compound & space group & system & theory & result & experiment \\
\hline
FeNi4Al3 & Im-3m & - & r2SCAN meta-GGA & cell volume per atom 11.7 Å^3/atom & - \\
Rb2SiF6 & P-3m1 & - & HSE06 hybrid DFT & theoretical minimum direct band gap 9.35 eV; mass density 3.66 g/cc; E_hull (compound itself excluded from the hull) 18 meV atom⁻¹ & Rb2SiF6 (Fm-3m): density = 3.332 g/cm³ \\
Co3BeP2 & P21 & spin-restricted & r2SCAN meta-GGA & formation energy per atom -0.34 eV per atom & - \\
BaBi2F8 & P1 & - & DFT (PBE) & theoretical Eg 4.68 eV & - \\
Zr3N3TeF & Cmcm & - & r2SCAN meta-GGA & mass density 5.94 g/cc; E_hull (compound itself excluded from the hull) 44 meV atom⁻¹; E_coh per atom 6.38 eV per atom & - \\
MnNi3N & Pm-3m & - & DFT (PBE) & formation energy per atom 0.01 eV per atom & - \\
beta-CrO(OH) & Pmn21 & - & r2SCAN+U & mass density 4.51 g/cc; E_hull (compound itself excluded from the hull) -12 meV atom⁻¹ & CrO(OH) (bracewellite, Pnma): density = 4.286 g/cm³ (calculated from X-ray cell) \\
BaSrP2Se6 & P21 & gap: HSE06, wavelength: 589, thickness: 500 & r2SCAN+rVV10 with independent particles and HSE06's gap & independent-particle electronic dielectric constant 5.94 & - \\